Simulation summary

Formula; Symmetry; Theory; States at the Fermi level [per eV per atom]
AlCa8Ga2; C2/m; r²SCAN; 0.28
Mg2Rh3Ti; P4/mmm; r²SCAN; 0.33
In4LaY; Imm2; r²SCAN; 0.55
Sc2CuAgSn2; P3m1; r²SCAN; 0.16
AsAuBa; P63/mmc; r²SCAN+rVV10; 0.035
CoPt12Ga3; P4/mmm; r²SCAN; 0.70
Sn3AsTeS; P21/m; r²SCAN+rVV10; 0.31
NbTi3V8; R3m; r²SCAN; 1.74
Hf3Zr3AlSb2; P-62m; r²SCAN; 0.27
Am3BiO14Ru4; R-3m; r²SCAN; 0.29
Ca3In3PdSi2; P-62m; r²SCAN; 0.26
CePtIn4; Cmcm; r²SCAN; 0.36
PdYZn; Pnma; r²SCAN; 0.47
La3Ni2Sn2; Immm; r²SCAN; 0.76
In7Ga2; P-31m; r²SCAN; 0.40
P2S3SbY6; C2/m; r²SCAN; 0.30
Ca2Ge3Ni4Zn; P-4m2; r²SCAN; 0.58
HfMn9Ta2; R-3m; r²SCAN; 0.65
Al4Mn2Sc; I4/mmm; r²SCAN; 0.51
AlGe3Pd4Sr2; P-4m2; r²SCAN; 0.52
Ag2AlY2; Immm; r²SCAN; 0.70
Ba2GaSi3Zn4; P-4m2; r²SCAN; 0.26
Mn2Se3V; P21/m; r²SCAN+rVV10; 0.26
Se3YYb; Cmcm; r²SCAN+rVV10; 0.36
NiTe4V2; C2/m; r²SCAN; 0.29
AsCCr2; P63/mmc; r²SCAN; 0.41
Ag2Al4Ba3; C2/m; r²SCAN; 0.65
CoMg4Zn; I4/mcm; r²SCAN; 0.39
HfTa2N; P4/nmm; r²SCAN; 0.58
PtRhSnTi; I-4m2; r²SCAN; 0.28
Ni3Rh4V2; C2/m; r²SCAN; 1.00
Co2NiSe4; Fd-3m; r²SCAN; 0.37